When grain-boundary Zr in bcc Mo, S3 (112)[1-10] symmetric tilt boundary (substituting on the most compressed Mo site, one solute atom per 0.73 nm²) is calculated with r2SCAN meta-GGA (remark: this method missed its lab check), the E<sub>seg</sub> relative to a substitutional site in bulk Mo (negative if bound) is 0.12 eV.